Simulation summary

- scandium titanium nitride (ScTiN) (No. 187): DFT-r2SCAN (remark: doubtful: the average over energy may be far from the value at the Fermi level itself, and can even change the other way) electronic DOS in a window of about ±0.2 eV centered on the Fermi energy 0.411 states/eV per atom
- Pt-Au-Cu compound Pt3Au2Cu (No. 164), -1.5% [1-100] uniaxial strain, lateral dimensions fixed: MN15-L electronic DOS in a window of about ±0.2 eV centered on the Fermi energy 0.444 states/eV per atom